DFT results

PBEsol on HSE06 geometries predicts that an Y substitutional on Hf complexed with an Y substitutional on Hf (Y_Hf–Y_Hf) in HfO2 in Pca21 (charge -1, spin 1/2, about C1 symmetry, nucleus: Hf with 7 O at 2.05 to 2.21 Å, 2.12 Å from the atom with the most spin) (remark: this charge is never the stable one; the electron may be partly the host's own; the isotropic part lacks core polarization) has an isotropic ¹⁷⁷Hf hyperfine coupling a of -14.0 MHz and an axial ¹⁷⁷Hf hyperfine coupling b (A∥ = a + 2b) of -0.43 MHz.